Calculated properties

Calculations on the C11b MoSi$_2$(110)/TaN(111)/C11b MoSi$_2$(110) junction with 11 atomic layers of Ta-terminated rock-salt TaN (layers given from bottom to top, coincidence supercell of 3:7:3 surface cells, strain ≤ 3.3%, close-packed directions rotated by 19° then 19° from one crystal to the next) with r²SCAN + Landauer transport (remark: this method missed its lab check on sharp joins of pure metals; an idealized interface; sensitive to the cell, as the crystal has few channels; a lower structure may exist) yield a RA product of 13.7 fΩ m², a mean electron reflectance of 61.7 % and a G/A (Landauer) of 0.04493 ×10¹⁵ S/m².
Calculations on the asymmetric 45.0° grain boundary (4 -4 1)/(-1 -14 10) (Σ99) in bcc Mo with PBEsol + Landauer transport (remark: the same calculation in r2SCAN missed its lab check) yield a RA product of 0.894 fΩ m², a mean electron reflectance with the (4 -4 1) grain as the incident side of 52.0 %, a mean electron reflectance with the (-1 -14 10) grain as the incident side of 52.4 % and a G/A (Landauer) of 0.5843 ×10¹⁵ S/m².